Calculated properties

- Ce2Sm2C2I2Br3 (space group C2/m): r2SCAN+rVV10 field gradient Vzz (C) -2.52 ×10²¹ V/m², field gradient's asymmetry (C) 0.04, field gradient Vzz (I) -8.93 ×10²¹ V/m², field gradient's asymmetry (I) 0.53, quadrupole coupling size (I) 148 MHz, highest NQR line (I) 42.4 MHz
- Ni$_{2}$FeCr (space group I$\bar{4}$m2): r²SCAN mean Bader basin volume (Cr) 10.2 Å³, mean Bader basin volume (Fe) 11.3 Å³, mean Bader basin volume (Ni) 12.1 Å³